DFT-r2SCAN run on B20 MnSi [P213] finished: theoretical density = 5.83 g/cm3, energy relative to competing phases = -16 meV atom⁻¹, cohesion energy = 4.28 eV/atom, D(EF) = 0.25 per eV per atom; vs measured: density = 5.9 g/cm³ (given as specific gravity)
r2SCAN+rVV10 run on Ba2PBr [#166] finished: theoretical density = 4.35 g/cm3, energy relative to competing phases = -63 meV atom⁻¹, cohesion energy = 4.22 eV/atom; vs measured: density = 4.33 g/cm³ (anti-α-NaFeO2 type)
r2SCAN+rVV10 run on vacancy-ordered double perovskite HfCs2Cl6 finished: theoretical density = 4.00 g/cm3, energy relative to competing phases = -76 meV atom⁻¹, cohesion energy = 4.20 eV/atom; vs measured: density = 3.9 g/cm³ (single crystal)
DFT-r2SCAN run on wurtzite-derived Mg2PN3 finished: theoretical density = 3.12 g/cm3, energy relative to competing phases = -244 meV atom⁻¹, cohesion energy = 4.65 eV/atom
r2SCAN+rVV10 run on TiK2Br6 [#225] finished: theoretical density = 3.71 g/cm3, energy relative to competing phases = 7 meV atom⁻¹, cohesion energy = 3.40 eV/atom